{"compound": "amorphous HfO2 with a surface F density of 6.7 nm⁻²", "system": "reaction MoO2Cl2 → MoO2Cl* + Cl*, lateral cell area 1.19 nm², under 10 Pa of gas", "method": "transition-state theory on rev-vdW-DF2//r2SCAN+rVV10", "remark": "this method missed its lab check on sticking probabilities; includes a rearrangement of the surface; one patch of a glass that a learned potential made; the slab has a lower form; with estimated vibrations", "log10[k(250 °C)/s⁻¹] for the adsorbed precursor state reacting": 0.4}
{"compound": "pristine (100) surface of TiN", "system": "reaction Ru(tmm)(CO)3 → Ru(tmm)(CO)2* + CO* (Ru(tmm)(CO)3 = tricarbonyl(trimethylenemethane)ruthenium) at a full inhibitor layer of diethyl disulfide (bound by Et2S2 → 2 C2H5S*; 2.8 per nm²), simulation cell cross-section 1.78 nm²", "method": "r2SCAN+rVV10", "Bader charge on the reacting Ti atom in the transition state [e]": 1.91, "Bader charge on the reacting Ru atom in the transition state [e]": 0.79, "Bader charge on the reacting C atom in the transition state [e]": 1.06}
{"compound": "pristine W(110)", "system": "reaction [C4H7O]* + MoF6 → F* + [C4H7O]MoF5* at a full inhibitor layer of butanal (bound by butanal → C4H7O* + ½ H2; 4.0 per nm²), lateral cell area 1.48 nm², under 10 Pa of gas", "method": "transition-state theory on r2SCAN+rVV10", "remark": "not checked against measurements; from a constrained structure, not a true saddle; the adsorbed precursor is ionized, so this holds only at about one per cell; the top may be a constrained point on the way into the layer; with estimated vibrations", "kB T² d ln k/dT for the reaction from the adsorbed state at 400 °C [eV]": 0.37, "log10(ν / s⁻¹) of the reaction out of the adsorbed state at 400 °C": 12.0, "log10[k(400 °C)/s⁻¹] for the adsorbed precursor state reacting": 9.2, "log10 of the one-way (forward) rate per site in s⁻¹ at 400 °C, with no reverse reaction": 4.1}
{"compound": "bare Cu(111)", "system": "dimethylbis(methylcyclopentadienyl)hafnium adsorbed, 1.48 nm² cell", "method": "rev-vdW-DF2//r2SCAN+rVV10", "remark": "this method missed its lab check on desorption", "molecular adsorption energy (negative if bound) [eV]": -0.84}